Calculated properties

We ran r2SCAN+U on Mn7YO12 [Im-3] and found that its nearest neighbours (Mn–O) is 1.94 Å and its nearest neighbours (Y–O) is 2.61 Å.
When MAX-phase V<sub>2</sub>GaC is calculated with DFT (r2SCAN), the nearest neighbours (V–C) is 2.01 Å and the nearest neighbours (V–Ga) is 2.69 Å.
We ran r2SCAN+rVV10 on Ta3NbS8 [R-3m] and found that its nearest neighbours (Ta–S) is 2.46 Å and its nearest neighbours (Nb–S) is 2.48 Å.
We ran r2SCAN+rVV10 on La<sub>2</sub>BiN [#129] and found that its nearest neighbours (La–N) is 2.27 Å and its nearest neighbours (La–Bi) is 3.41 Å.
When KBiHg<sub>2</sub>Br<sub>8</sub> [#2] is calculated with r2SCAN+rVV10, the nearest neighbours (Hg–Br) is 2.52 Å, the nearest neighbours (Bi–Br) is 2.84 Å and the nearest neighbours (K–Br) is 3.24 Å.
When β-Pb3(PO4)2 [R-3m] is calculated with r2SCAN+rVV10, the nearest neighbours (P–O) is 1.54 Å and the nearest neighbours (Pb–O) is 2.36 Å.
We ran DFT (r2SCAN) on ceria (cerium dioxide) [#225] and found that its nearest neighbours (Ce–O) is 2.35 Å.
When TlReO2F4 [P-421m] is calculated with r2SCAN+rVV10, the nearest neighbours (Re–O) is 1.68 Å, the nearest neighbours (Re–F) is 1.87 Å and the nearest neighbours (Tl–F) is 2.58 Å.
We ran r2SCAN+U on Ba2MnSbO6 [I4/mmm] and found that its nearest neighbours (Mn–O) is 1.95 Å, its nearest neighbours (Sb–O) is 1.95 Å and its nearest neighbours (Ba–O) is 2.82 Å.
When Ca2NBr [R-3m] is calculated with DFT (r2SCAN), the nearest neighbours (Ca–N) is 2.46 Å and the nearest neighbours (Ca–Br) is 3.08 Å.
When PtSnO<sub>4</sub> [#12] is calculated with r2SCAN+rVV10, the nearest neighbours (Pt–O) is 2.02 Å and the nearest neighbours (Sn–O) is 2.10 Å.
We ran r2SCAN+U on TaMo<sub>2</sub>O<sub>8</sub> [#8] and found that its nearest neighbours (Mo–O) is 1.69 Å and its nearest neighbours (Ta–O) is 1.84 Å.